Simulation summary

- monoclinic hafnium dioxide, pair made of tungsten on the hafnium site and yttrium on the hafnium site, charge 0, spin 1/2, about C1 symmetry, nucleus: Hf with 7 O at 2.04 to 2.23 Å, 3.4 Å from the atom with the most spin: hybrid DFT (HSE06) (remark: hardly checked against measurements for such a metal; the isotropic part lacks core polarization) A_iso(¹⁷⁷Hf) 26.8 MHz, dipolar ¹⁷⁷Hf hyperfine coupling constant T (A∥ = a_iso + 2T) 0.96 MHz
- wurtzite aluminium nitride, pair made of yttrium on the aluminum site and interstitial nitrogen, charge -1, Cs symmetry, local vibrational mode: the highest of 2: RPBE at r²SCAN's lattice harmonic frequency 1112 cm-1
- Ge(100)-(2×1), with one Cl on each dimer atom, etch step (*Ge)GeCl3 + Br(g) → *Ge• + GeBrCl3(g) (Br• breaking the last Ge-Ge back bond; once the site has reacted with 2 Cl2), 1.28 nm² cell: rev-vdW-DF2//r²SCAN+rVV10 (remark: r2SCAN+rVV10 missed its lab check on barriers; includes the strain of a crowded layer; semilocal DFT tends to lower or remove radicals' barriers) energy barrier from the adsorbed state 0.30 eV, reverse activation energy from the adsorbed products 2.92 eV
- ScAl2 [Fd-3m], pair made of carbon at an interstitial site and a scandium vacancy: DFT-PBEsol (remark: not checked against measurements; a host atom left its site as it relaxed; only metastable, as the same atoms are lower as a pair) relative formation energy of C (most stable site = 0) under extreme Al-rich conditions, at which a native defect forms at no energy cost 1.17 eV, relative formation energy of C (most stable site = 0) under extreme Sc-rich conditions, at which a native defect forms at no energy cost 3.07 eV, defect formation energy relative to the lowest-energy C site, with chemical potentials halfway between their extremes 2.12 eV
- F⁻-mediated scission of the Si-Si σ bond in SiF3-SiF3 in water (cluster model of silicon), associative attack at 1 molar etchant, with 3 more water molecules included explicitly: r²SCAN-D4/SMD//B3LYP-D4 (remark: this method missed its lab check; the change with temperature is unreliable) log10 of the Eyring rate constant per bond (s⁻¹) at 80 °C and 1 M etchant 4.8
- unsupported 6-cation-layer Hf0.5Zr0.5O2 (001) slab cleaved from the monoclinic P21/c phase, Hf and Zr planes in alternation, 2×1 cell, bare slab, 2 Lu substituted for Hf and 1 O vacancy per 53 Å² cell, dopants in the surface cation layer of the pre-doping lower-vacuum-level face: r²SCAN+rVV10 (remark: not checked against measurements; the k-mesh can miss a band edge; 4f levels left out) ionisation potential at the surface with the higher vacuum level before doping 7.76 eV, IP (face with the lower vacuum level prior to doping) 6.88 eV, electron affinity on the side that had the higher vacuum level in the undoped film 3.76 eV, electron affinity at the face with the lower vacuum level before doping 2.88 eV, calculated band gap E_g (counting any surface states) 4.00 eV
- unterminated 4H-SiC(11-20) surface, O atom (in CH3O; bonded to C, and to Si of the surface) of reacted MeOH (split into CH3O (on Si) and H (on C)), adsorbed at a surface density of 0.93 × 10¹⁴ per cm²: r²SCAN+rVV10 (remark: other products may be lower) d(O–C) 1.42 Å, adsorbate–surface O–Si bond length 1.65 Å, height relative to the topmost heavy atom of the surface before adsorption 1.4 Å
- a-In-Ga-O (cation ratio In:Ga = 2:1), O atom (bonded to 1 In and 2 Ga at 1.82 to 2.14 Å), pristine, quenched model 5: HSE06 on r²SCAN geometries (remark: such values missed their lab check; a learned potential made the glass; the sign means little, as η is near 1) ¹⁷O quadrupolar coupling constant C_Q 4.42 MHz
- HCOOH on Ir(111) with 1.9 hfac nm⁻² preadsorbed, 1.61 nm² cell, hfac: hexafluoroacetylacetonate: optB88-vdW//rev-vdW-DF2 (remark: the same calculation in rev-vdW-DF2 missed its lab check on clean surfaces; the clean surface's cell may differ in width) ΔE_ads relative to the clean surface (positive = weaker adsorption) -0.09 eV
- thermal ALD of NiSi on Ni/Si-terminated NiSi(010) (axes b < a < c) from Ni(CH2CHCH2)Cp, then SiHCl3, then H2, doses: 10 Pa for 2 s then 100 Pa for 10 s then 100 Pa for 10 s, with 5 s purges: a mean-field microkinetic model on r²SCAN+rVV10//rev-vdW-DF2 (worse than guessing on published processes) (remark: this model missed its lab check; growth from the precursor alone may be false; the precursor already loosens a ligand as it lands; the model has no sink for the precursor's carbon, so any that stays limits growth; some by-products' volatility is assumed; saturation is unsure, as dense layers rebuild the surface; self-limited growth, off the film's composition, with solid C favoured) net areal density of Ni atoms added per cycle at 300 °C 0.23 atoms/nm², net areal density of Si atoms added per cycle at 300 °C 0.11 atoms/nm²
- t-tellurium, zinc at an interstitial site, chemical potentials referenced to the elemental phases: hybrid DFT (HSE06) (remark: an unsure finite-size correction; a lower state may be missing; not checked against measurements) formation energy ΔE_f with the Fermi level at the center of the bandgap 0.60 eV, equilibrium charge state for a mid-gap Fermi level 2 e, formation energy in the +2 charge state with the Fermi level at the valence band maximum -0.01 eV
- diamond(100)-(2×1), with one H on each dimer atom, after adsorbing 4.0 HF per nm², reaction HF(g) → HF(surface, split or whole), 1.01 nm² cell: RPBE//r²SCAN+rVV10 (remark: r2SCAN+rVV10 missed its lab check on metals; a rebuilt layer, which a real surface needn't reach) average ΔE of reaction over the coverage range from zero to the present coverage 0.28 eV, ΔE_r averaged over the coverage interval starting at 3.0 nm⁻² and ending at this coverage -0.22 eV
- Ge–O bond-breaking reaction Ge(OH)3-OSiH3 + F⁻ in water (SiGe oxide cluster model), associative attack at 1 molar etchant, with 4 more water molecules included explicitly: ωB97M-V/SMD//B3LYP-D4 (remark: this method missed its lab check) electronic energy of the pre-reaction complex with respect to the separated reactants -62.3 kJ mol⁻¹, ΔE‡_el (separated reactants → TS1, Ge-F bond formation) -52.0 kJ mol⁻¹, electronic energy of INT (adduct) relative to infinitely separated reactants -85.5 kJ mol⁻¹, electronic energy of TS2 (Ge-O bond cleavage) relative to the separated reactants -22.0 kJ mol⁻¹, electronic energy of the product complex relative to the isolated reactants -70.7 kJ mol⁻¹
- perovskite cell of 8 BaTiO3 units with co-substitution of 4 Ba by La and 4 Ti by Ga, unstressed Cc phase, one quasi-random configuration, a ≤ b ≤ c in the pseudocubic frame: PBEsol on r²SCAN+rVV10 geometries (remark: not checked against measurements) average Born effective charge of Ba along the a axis 2.86 e, bb component of the Born effective charge tensor averaged over Ba sites 2.86 e, site-averaged BEC of Ba along c 2.91 e, average Born effective charge of La along the a axis 4.27 e, bb component of the Born effective charge tensor averaged over La sites 4.27 e, site-averaged BEC of La along c 4.36 e
- the reaction Hf(NH3)Cl3* → Hf(NH3)Cl2* + Cl* on Hf/N-terminated HfN(100): RPBE//rev-vdW-DF2 (remark: this method puts whole depositions too far uphill) ΔE_r (each adsorbed species calculated separately) -0.17 eV
- wolfram [Im-3m], periodically ordered alloy containing 1 Zn_W per 16 W lattice sites, uncharged W15Zn ordered cell, symmetry Pm-3m, pulled along [100] under uniaxial stress: DFT (r2SCAN) E_strain at tensile strain ε = 15% 255.3 meV/atom, E_strain at tensile strain ε = 16.2% 283.6 meV/atom, E_strain at tensile strain ε = 17.5% 311.0 meV/atom